Simulation summary

| formula | space group | experiment | method | result |
|---|---|---|---|---|
| ThMn4Al8 | I4/mmm | - | r2SCAN | ρ 5.34 g cm⁻³; decomposition energy ΔEd (compound minus competing phases) -5 meV/atom; cohesive energy (E_coh) 4.01 eV/atom; N(EF) 0.44 per eV per atom |
| orthorhombic ferroferric oxide | Pmma | Fe3O4 (Fd-3m): density = 5.18 g/cm³ (298 K) | r²SCAN+U | ρ 4.99 g cm⁻³; decomposition energy ΔEd (compound minus competing phases) 42 meV/atom |
| monoclinic MgCl2·H2O | P2_1 | - | r2SCAN | net magnetization 0.00 μB/atom |
| rhombohedral LiRuF6 (lithium ruthenium fluoride) | R-3 | - | r²SCAN+rVV10 | calculated direct gap Eg^dir 2.05 eV |
| hexagonal Cl2HLa | P6_3/mmc | - | HSE06 | calculated electronic band gap 5.79 eV |
| cubic intermetallic MgAg2Zn | Fm-3m | - | PBE | ρ 7.39 g cm⁻³; decomposition energy ΔEd (compound minus competing phases) -11 meV/atom; cohesive energy (E_coh) 2.08 eV/atom; N(EF) 0.27 per eV per atom |
| monoclinic AlHO4Si | P2/m | - | PBE | ΔHf -2.33 eV/atom |
| AgPbI3 | P-31m | - | r²SCAN+rVV10 | ΔHf -0.52 eV/atom |